Simulation summary

When a surface Ru atom (bonded to 2 H and 9 Ru; level with the adsorbate-free surface's top heavy atom; one of 3 alike) beside reacted Hf(NEt2)4 (turned into C16H41HfN4 (with H from the slab, with no bond to the surface)) on H/Ru(0001) (1 ML, fcc hollow) (adsorption density 0.63 nm⁻²) is calculated with r²SCAN ΔSCF on r²SCAN+rVV10 geometries (remark: its lab check passed, but had no case like this; other products may be lower), the Ru 3d5/2 core-level binding energy (CLBE, Fermi-level reference, aligned to one measured peak) is 279.71 eV, the Ru 3d5/2 CLS relative to the substrate component is -0.28 eV, the initial-state term of ΔEB(Ru 3d5/2) relative to the substrate line is -0.21 eV and the final-state contribution to the Ru 3d5/2 core-level shift relative to the substrate peak is -0.07 eV. When Fe on Ga's site next to S on O's site in beta-Ga2O3 (C2/m) (charge +2, spin 5/2, on the O site with 3 Ga at a mean 1.91 Å and the Ga site with 6 O at a mean 2.00 Å, about C1 symmetry, nucleus: O with 2 Ga at 1.84 to 1.96 Å and 1 Fe at 1.94 Å, 1.94 Å from the atom with the most spin) is calculated with r²SCAN on HSE06 geometries (remark: in a test radical the isotropic part was over 25% off the all-electron value), the ¹⁷O isotropic hyperfine coupling constant is -16.1 MHz and the electron–nuclear dipolar coupling constant T for ¹⁷O (A∥ = A_iso + 2T) is -2.41 MHz.